- trirutile Al₂TeO₆(110) slab, terminated by 3 O over Al₄Te₂O₆: r2SCAN meta-GGA outward displacement of the outermost O atoms relative to the slab centre 0.05 angstrom
- C20H12Cd3N14S6 in P-1, (11-1) surface, ending in S over S and HS: r2SCAN+rVV10 outward displacement of the outermost S atoms relative to the slab centre 0.00 angstrom
- intermetallic VRh₂Zn(001) slab in Pmmm, orthorhombic, terminated by a half-occupied layer of Zn over Rh: r2SCAN meta-GGA outward displacement of the outermost Zn atoms relative to the slab centre -0.10 angstrom
- intermetallic CePdGa₃(101) slab in Cmcm, orthorhombic, terminated by Ga over CePdGa: r2SCAN meta-GGA outward displacement of the outermost Ga atoms relative to the slab centre 0.09 angstrom
- YCuAl in P-62m, (10-10) surface, ending in Y over Cu: r2SCAN meta-GGA outward displacement of the outermost Y atoms relative to the slab centre -0.13 angstrom
- dicopper oxide(001) slab in I4₁/amd, tetragonal, terminated by Cu over O: r2SCAN meta-GGA outward displacement of the outermost Cu atoms relative to the slab centre -0.25 angstrom
- yttrium scandate(101̄0) slab in P6₃/mmc, hexagonal, terminated by ScO₂ over Y₂O₂: r2SCAN meta-GGA outward displacement of the outermost Sc atoms relative to the slab centre -0.22 angstrom, outward displacement of the outermost O atoms relative to the slab centre -0.01 angstrom
- BaBiO2I in Cmcm, (010) surface, ending in half a plane of I over Ba and Bi: r2SCAN meta-GGA outward displacement of the outermost I atoms relative to the slab centre -0.25 angstrom
- C14 Laves phase TiFe2 in P63/mmc, (10-10) surface, ending in Ti2Fe over 2 Fe: r2SCAN meta-GGA outward displacement of the outermost Ti atoms relative to the slab centre -0.15 angstrom, outward displacement of the outermost Fe atoms relative to the slab centre 0.09 angstrom
- intermetallic RuGa₂(001) slab in Fddd, orthorhombic, terminated by RuGa₂ over RuGa₂: r2SCAN meta-GGA outward displacement of the outermost Ru atoms relative to the slab centre -0.08 angstrom, outward displacement of the outermost Ga atoms relative to the slab centre 0.10 angstrom
- PrVGe₃ (praseodymium vanadium germanide) in P6₃/mmc, hexagonal, (101̄0) slab, terminated by Ge over Pr: r2SCAN meta-GGA outward displacement of the outermost Ge atoms relative to the slab centre 0.04 angstrom
- Mg₆Ge₂Si(013) slab in Immm, orthorhombic, terminated by 3 Mg over Ge₂Si: r2SCAN meta-GGA outward displacement of the outermost Mg atoms relative to the slab centre -0.18 angstrom
- Na₅Al₃F₁₄ (sodium aluminum fluoride) in P4/mnc, tetragonal, (100) slab, terminated by a half-occupied layer of F over 2 Na: r2SCAN meta-GGA outward displacement of the outermost F atoms relative to the slab centre 0.04 angstrom
- rock-salt lanthanum phosphide(110) slab, terminated by a half-occupied layer of LaP over LaP: r2SCAN+rVV10 outward displacement of the outermost La atoms relative to the slab centre -0.22 angstrom, outward displacement of the outermost P atoms relative to the slab centre -0.18 angstrom
- B2 RuHf(110) slab, terminated by RuHf over RuHf: r2SCAN meta-GGA outward displacement of the outermost Hf atoms relative to the slab centre 0.01 angstrom, outward displacement of the outermost Ru atoms relative to the slab centre -0.17 angstrom
- Mo₄O₁₁ (molybdenum oxide) in Pnma, orthorhombic, (100) slab, terminated by a half-occupied layer of O over MoO: r2SCAN meta-GGA outward displacement of the outermost O atoms relative to the slab centre 0.49 angstrom